First-principles data

* GaAl₅P₅As (space group No. 156), -3.6% biaxial strain in the (0001) plane, other dimensions held: r2SCAN meta-GGA electron effective mass 0.32 m0
* B8N2AsP3Sb2 (space group C2): r2SCAN meta-GGA electron effective mass 0.30 m0
* LuScCu₂O₂Se₂ (space group No. 99), -4.5% uniaxial strain along [110], other dimensions held: DFT (PBEsol) electron effective mass 1.03 m0
* Sr₃Mg₂Cu₂As₄ (space group No. 164): r2SCAN+rVV10 electron effective mass 0.64 m0
* AlAsO₄ (space group No. 20), -3% biaxial strain in the (001) plane: HLE16 electron effective mass 0.89 m0
* B₄PAsSb₂ (space group No. 25): TM (remark: doubtful: the gap is so narrow that the bands may be inverted) electron effective mass 0.33 m0
* Bi₆O₈Se (space group No. 148): DFT (PBEsol) electron effective mass 0.42 m0
* CsScTe₂ (space group No. 40): DFT (PBEsol) electron effective mass 1.82 m0
* Ga₂Al₂NP₃ (space group No. 8), +2% biaxial strain in the (100) plane, other dimensions held: TASK electron effective mass 0.34 m0
* BaSr₂Ti₃O₉ (space group No. 164), +1.6% uniaxial strain along [11-20]: DFT (PBEsol) (remark: doubtful: the result may have an error that comes from the set-up or the analysis) electron effective mass 0.55 m0
* Pb₃Sb₂O₈ (space group No. 12): r2SCAN+rVV10 electron effective mass 0.42 m0
* MoSe2 (space group P-6m2), at 1 GPa: r2SCAN+D3(BJ) electron effective mass 0.58 m0 [observed: MoSe2 (P63/mmc): electron mass = 0.8 m_e (monolayer)]